First-principles data

sodium rhenate(VII) [I4$_{1}$/a] | a fit to the RPA's screening (on r²SCAN's bands) | inverse screening length μ: 1.36 Å⁻¹
BiSbS$_{2}$Cl$_{2}$ [Pmc2$_{1}$] | a fit to the RPA's screening (on r²SCAN's bands) | inverse screening length μ: 1.23 Å⁻¹
Ag$_{3}$CsS$_{2}$ [C2/m] | a fit to the RPA's screening (on r²SCAN's bands) | inverse screening length μ: 1.28 Å⁻¹
K2Li3InTe4 [P42/nnm] | a fit to the RPA's screening (on r²SCAN's bands) | inverse screening length μ: 1.11 Å⁻¹
lithium metaborate [Cc] | a fit to the RPA's screening (on r²SCAN's bands) | inverse screening length μ: 1.52 Å⁻¹